* CaOF (C2/m, #12): DFT (PBEsol) VRH shear modulus G 43.94 GPa, aggregate Young's modulus Y (VRH) 114.1 GPa, ν (Hill average) 0.299, longitudinal wave speed cL in a polycrystal 6.876 km/s, polycrystalline transverse sound velocity 3.684 km/s
* ordered Mg0.5Cd0.5Se (P-3m1, #164): MACE-MPA-0 (machine-learned potential) VRH shear modulus G 19.23 GPa, aggregate Young's modulus Y (VRH) 52.31 GPa, C11 89.96 GPa, C12 50.88 GPa, C13 38.60 GPa, C33 127.4 GPa
* intermetallic Ta7Cu6 (R-3m, #166): EAM (force field) VRH shear modulus G 29.93 GPa, aggregate Young's modulus Y (VRH) 83.53 GPa, C11 209.2 GPa, C12 118.3 GPa, C13 85.97 GPa, C33 201.8 GPa
* intermetallic Ti3Pb (Pm-3m, #221): PET-OMat-S (machine-learned potential) VRH shear modulus G 27.36 GPa, aggregate Young's modulus Y (VRH) 75.47 GPa, C11 112.3 GPa, C12 99.89 GPa, C44 64.41 GPa, ν (Hill average) 0.379
* InGeSb (Cm, #8): PET-MAD-S 1.6 (machine-learned potential) VRH shear modulus G 18.13 GPa, aggregate Young's modulus Y (VRH) 48.42 GPa, largest normal-mode wavenumber at the simulation cell's Brillouin-zone center 160.2 cm⁻¹, ν (Hill average) 0.335, longitudinal wave speed cL in a polycrystal 3.269 km/s, polycrystalline transverse sound velocity 1.628 km/s
* Te2SbAsCl2 (Cm, #8): PET-MAD-S 1.6+D3(BJ) (machine-learned potential) VRH shear modulus G 12.90 GPa, aggregate Young's modulus Y (VRH) 31.35 GPa, ν (Hill average) 0.215
* intermetallic Ni2AgAl4 (R-3m, #166): MACE-MPA-0 (machine-learned potential) VRH shear modulus G 33.43 GPa, aggregate Young's modulus Y (VRH) 88.22 GPa, C11 118.0 GPa, C12 55.13 GPa, C13 56.21 GPa, C33 173.1 GPa
* intermetallic Ag9Cu (P4/m, #83): PET-OMAD-S (machine-learned potential) VRH shear modulus G 38.88 GPa, aggregate Young's modulus Y (VRH) 105.1 GPa, C11 160.5 GPa, C12 90.80 GPa, C13 102.3 GPa, C33 147.9 GPa
* Mg3Zn3Se5Te (C2/m, #12): PET-MAD-S 1.6 (machine-learned potential) VRH shear modulus G 32.85 GPa, aggregate Young's modulus Y (VRH) 77.95 GPa, ν (Hill average) 0.186, longitudinal wave speed cL in a polycrystal 4.021 km/s, polycrystalline transverse sound velocity 2.496 km/s, Debye temperature ΘD from the average sound velocity 298.0 K
* zirconium titanium carbide Zr2Ti2C3 (C2/m, #12): PET-OMAD-S (machine-learned potential) VRH shear modulus G 126.2 GPa, aggregate Young's modulus Y (VRH) 301.9 GPa, ν (Hill average) 0.197, longitudinal wave speed cL in a polycrystal 7.671 km/s, polycrystalline transverse sound velocity 4.713 km/s, Debye temperature ΘD from the average sound velocity 656.5 K
* MnTl2GeTe4 (I-42m, #121): MACE-MPA-0 (machine-learned potential) VRH shear modulus G 8.46 GPa, aggregate Young's modulus Y (VRH) 22.31 GPa, ν (Hill average) 0.319, longitudinal wave speed cL in a polycrystal 2.196 km/s, polycrystalline transverse sound velocity 1.133 km/s, Debye temperature ΘD from the average sound velocity 117.8 K
* magnesium tin bromide MgSnBr6 (R-3, #148): DFT (r2SCAN) VRH shear modulus G 16.54 GPa, aggregate Young's modulus Y (VRH) 40.83 GPa, C11 41.70 GPa, C12 10.50 GPa, C13 18.55 GPa